compound	system	theory	remark	result
vacant Ge site near the boundary between HfO2 and a Ge(001) substrate	on the Ge side, 1.8 Å from interface 1 (HfO2 on the top (001) face of Ge), site with 4 Ge nearest neighbors	HSE06	one site in one model; this method missed its lab check	73Ge isotropic hyperfine interaction at the main spin-bearing atom, charge state -1 -293.2 MHz
a regular Si-Si bond with added H near the interface of SiO2 on Si0.5Ge0.5(001) strained to Si	1.6 Å into the Si0.5Ge0.5 from interface 1	HSE06	one site in one model; its depth differs with its charge; this method missed its lab check	73Ge isotropic hyperfine interaction at the main spin-bearing atom, charge state 0 -141.0 MHz